Calculated properties

formula	symmetry	case	theory	result	measured
orthorhombic KCN	#59	(001) slab, 15.8 Å thick layer	MVS	theoretical minimum direct band gap 5.449 eV	-
Lu₂S₂Te	#71	-	hybrid DFT (HSE06)	theoretical minimum direct band gap 2.958 eV; hole conductivity effective mass (directional harmonic mean) 0.326 m0	-
Al₅ScN₆	#157	(10-10) slab, 9.6 Å thick layer	r2SCAN+D3(BJ)	theoretical minimum direct band gap 3.574 eV	-
NbAgRb₂S₄	#70	-	HSE12	theoretical minimum direct band gap 3.491 eV	-
SrSiO₃	#33	-	HSE12s	theoretical minimum direct band gap 6.323 eV	-
AlCaAsO	#186	(11-20) slab, 7.8 Å thick layer	DFT (r2SCAN)	theoretical minimum direct band gap 2.713 eV	-
Pt₂ZrSe₅Te	#8	ultrathin sheet, thickness 1 layer	r2SCAN+rVV10	theoretical minimum direct band gap 1.035 eV	-
Ga3PAsSb	Cmc21	-	r2SCAN+SOC	theoretical minimum direct band gap 0.619 eV	-
CdO	#140	(101) slab, 8.0 Å thick layer	DFT (PBEsol)	theoretical minimum direct band gap 0.789 eV	bulk CdO (rocksalt, Fm-3m): smallest direct gap 2.3 eV (optical band gap)
MgK₂H₄	#139	(001) slab, 20.1 Å thick layer	hybrid DFT (HSE06)	theoretical minimum direct band gap 3.573 eV	-
BaKSb	#194	-	hybrid DFT (HSE06)	theoretical minimum direct band gap 0.979 eV; hole conductivity effective mass (directional harmonic mean) 0.195 m0	-
SnZrHf₂S₈	#12	ultrathin sheet, 3-layer stack	HSE06+D3(BJ)	theoretical minimum direct band gap 2.071 eV; hole conductivity effective mass (directional harmonic mean) 2.268 m0	-